formula  space group  case  functional  shortest B-Si distance [Å]  shortest B-Ti distance [Å]  distance of B from the nearest ideal Si site (a vacated one) [Å]  length of B's hop [Å]
TiSi₂ (titanium disilicide)  Cmcm  boron interstitial migration, on the way B takes a site of Si and pushes that atom out, at the highest saddle for diffusion in three dimensions, B next to 3 Si and 1 Ti, host Si displaced off the lattice sites  DFT-r2SCAN  1.84  2.08  0.80  3.29